1. ordered In0.2Ga0.8As (#119): HSEsol theoretical band gap Eg 1.0 eV; vs observed: In0.2Ga0.8As (alloy, F-43m): band gap 1.13 eV (film, 300 K, direct, epitaxial single crystal on (100) GaAs, n = 1e17 to 1e18 cm-3, electroreflectance)
2. Cs2KRbCa4Sb4 (I4mm), -1% uniaxial strain along [100]: DFT-PBEsol mean atomic volume 40 Å^3/atom
3. Ga2GeSe (#122), at 8 GPa: PBEsol+D3(BJ) theoretical Eg^dir 1.107 eV
4. Ba2SrZn3O6 (#5): DFT-r2SCAN (remark: doubtful: two programs disagree under PBEsol) Ba–neighbour distance averaged over the 4 closest atoms 2.667 angstrom
5. MgCuGaSe3 (#8): rMS-RPBEl electron band mass 0.12 m₀
6. Sr2Cu (#140): OFR2 (remark: doubtful: it includes the strain energy of another functional's geometry) E_form 0.1 eV/atom
7. SnHgS2 (#5): B1WC theoretical Eg^dir 1.359 eV
8. Ta3NbRh4In2 (#38): WC theoretical band gap Eg 0.0 eV
9. CaIrGe2 (#166): DFT-HSE06 theoretical band gap Eg 0.0 eV
10. GaAlPAs (#160), -1% uniaxial strain along [0001]: GFN1-xTB (tight binding) mean atomic volume 22 Å^3/atom
11. IrPdO4 (#65), +1.5% biaxial strain in the (001) plane: SevenNet-0 (machine-learned potential) lowest zone-center optical phonon frequency (negative if imaginary) 91.72 cm^-1
12. CsNO3 (Pmmn): DFT-r2SCAN a 5.590 angstrom, b lattice parameter 6.173 angstrom, c-axis lattice parameter 5.087 angstrom, ρ 3.688 g/cm³, mean distance to the closest neighbouring atom 1.638 angstrom, N–neighbour distance averaged over the 3 closest atoms 1.255 angstrom; vs observed: CsNO3 (P31): density 3685 kg/m³, or 3.685 g/cm³ (298 K)
13. Na4ZnAs2 (#166): DFT-r2SCAN theoretical Eg^dir 1.164 eV
14. Nb2Al3 (#83): r2SCAN-L mean atomic volume 16 Å^3/atom
15. YHBrI (#160): HSE06+D3(BJ) elastic stiffness c13 8.50 GPa, elastic stiffness c33 42.39 GPa, elastic stiffness c44 9.51 GPa, Poisson's ratio from the Hill-averaged bulk and shear moduli 0.236
16. PtS (#84), -0.75% biaxial strain in the (001) plane: DFT-HSE06 ε⊥ (normal to the (001) plane) 0.639 %